When BaSiTe3 in P-1 is calculated with MS0, the formation enthalpy is -0.78 eV per atom.
When Ba2CuO3 in Immm is calculated with r²SCAN, the formation enthalpy is -2.18 eV per atom.
When Ca5Ge3O11 in P-1 is calculated with MACE-MPA-0 (machine-learned potential), the formation enthalpy is -2.67 eV per atom.
We ran r²SCAN on Mo2Mn3Co in R-3m (remark: doubtful: the reference from which the result counts may be unsound) and found that its formation enthalpy is 0.21 eV per atom.